A beryllium atom occupying a copper lattice site in B2 PdCu (Pm-3m, #221) (substitution level 1/16) was studied in DFT-r2SCAN, where its unit cell dimension a equals 2.974 Å, its avg. dopant–NN distance (8 neighbors) equals 2.494 Å and its change in cell volume per atom equals -0.897 %.

An antimony atom occupying a phosphorus lattice site (next to 1 Al, 2 Ga and 1 In) in InGa4Al3P8 (P-42m, #111) (substitution level 1/16) was studied in DFT-r2SCAN, where its unit cell dimension a equals 5.561 Å, its unit-cell edge length c equals 11.11 Å, its avg. dopant–NN distance (4 neighbors) equals 2.600 Å and its change in cell volume per atom equals 2.218 %.

W2Rh3Co3 (P-6m2) was studied in DFT-r2SCAN, where its unit cell dimension a equals 5.315 Å and its unit-cell edge length c equals 4.250 Å.

Within DFT-r2SCAN, N substituting for O (site 2 of 2) in LaYCu2O4 (P-3m1) (1 in 16) is found to have a unit cell dimension a of 3.699 Å, a unit-cell edge length c of 11.32 Å, an avg. dopant–NN distance of 1.742 Å and a change in cell volume per atom of 0.286 %.

A bismuth atom occupying a selenium lattice site in GeSe2 (I-42d, #122) (substitution level 1/32) was studied in DFT-HSE06, where its unit cell dimension a equals 6.005 Å, its unit-cell edge length c equals 9.619 Å, its avg. dopant–NN distance (2 neighbors) equals 2.724 Å and its change in cell volume per atom equals 0.809 %.

Within DFT-r2SCAN, ZnSnSb2 (I-42d) is found to have a unit cell dimension a of 6.308 Å and a unit-cell edge length c of 12.68 Å. Experimentally, ZnSnSb2 (I-42d) has a = 6.273, c = 12.546 Å (chalcopyrite, 298 K).

A rhenium atom occupying a tungsten lattice site in WTi3C4 (I4/mmm, #139) (substitution level 1/4) was studied in DFT-r2SCAN, where its unit cell dimension a equals 4.315 Å, its unit-cell edge length c equals 8.650 Å, its avg. dopant–NN distance (6 neighbors) equals 2.172 Å and its change in cell volume per atom equals -0.373 %.

Within DFT-r2SCAN, a phosphorus atom occupying a selenium lattice site in Be2SeTe (I-42d, #122) (substitution level 1/16) is found to have a unit cell dimension a of 5.402 Å, a unit-cell edge length c of 10.81 Å, an avg. dopant–NN distance (4 neighbors) of 2.138 Å and a change in cell volume per atom of -0.430 %.

Within DFT-r2SCAN, Co3PtNi2 (C2/m, #12) is found to have a unit cell dimension a of 8.480 Å, a cell length b of 2.609 Å, a unit-cell edge length c of 6.911 Å, a ρ of 11.67 g/cm^3, an average nearest-neighbor distance of 2.447 Å and a conventional-cell β of 114.4 degrees.

An iridium atom occupying a vanadium lattice site in zircon LuVO4 (substitution level 1/6) was studied in DFT-r2SCAN, where its unit cell dimension a equals 7.024 Å, its unit-cell edge length c equals 6.281 Å, its avg. dopant–NN distance (4 neighbors) equals 1.838 Å and its change in cell volume per atom equals 1.308 %.

Within DFT-PBEsol, BaRh3Ge2 (Imma) is found to have a unit cell dimension a of 7.309 Å, a cell length b of 10.06 Å and a unit-cell edge length c of 5.798 Å.

YZr2Ni9 (R-3m, #166) was studied in DFT-r2SCAN, where its unit cell dimension a equals 4.847 Å, its unit-cell edge length c equals 23.67 Å, its ρ equals 8.271 g/cm^3, its average nearest-neighbor distance equals 2.495 Å and its avg. distance from Zr to its 16 NNs equals 2.902 Å.